DFT results

SrLaPd2 (space group Amm2) was studied in DFT (r2SCAN), where its cell volume per atom equals 26.4 Å³/atom.
Within r2SCAN+U, LiSrLa7Co2O16 (space group P1) is found to have a number of electrons in occupied 5d states per La atom of 1.2, a centroid of the occupied La 5d PDOS (E_VBM = 0) of -2.36 eV, a number of electrons in occupied 4f states per La atom of 0.2, a centroid of the occupied La 4f PDOS (E_VBM = 0) of -1.53 eV, a number of electrons in occupied 3d states per Co atom of 6.9 and a centroid of the occupied Co 3d PDOS (E_VBM = 0) of -3.52 eV.
Within r2SCAN shifted to the HSE06 gap, Ho(OH)S (space group P21/m) (remark: 4f levels left out) is found to have a direct absorption edge (α = 1 μm⁻¹) of 4.32 eV, a computed onset–gap separation (E_onset − E_gap) of 0.63 eV, a direct absorption edge (α = 10 μm⁻¹) of 4.66 eV, a direct absorption coefficient at 589 nm of 0.00 per μm and a η_max of an ideal 0.5 μm thick solar cell (direct transitions only) of 0.0 %.
Within DFT (r2SCAN), Remeika phase Y3Co4Ge13 is found to have a mean net atomic charge of Y from Bader analysis of 1.68 e, a mean net atomic charge of Co from Bader analysis of -0.44 e and a mean net atomic charge of Ge from Bader analysis of -0.25 e.
La2NiPd3Sb4 (space group P-4m2) was studied in DFT (r2SCAN), where its volume-normalised absorption cross-section of a small spherical particle in water over 400–700 nm equals 18 μm²/μm³ and its volume-normalised absorption cross-section of a small spherical particle in water over 700–1350 nm equals 7.5 μm²/μm³.
Rb2KZnCl5 (space group I4/mcm) was studied in r2SCAN+rVV10, where its VB1–VB2 splitting equals 0.00 eV.
Within r2SCAN+U, K2ZnMnCl6 (space group R-3) is found to have a total magnetic moment per atom of 0.00 Bohr magnetons per atom.
Ag5BiS6 (space group C2/m) was studied in DFT (r2SCAN), where its total DOS at the Fermi energy calculated with SOC equals 0.44 per eV per atom.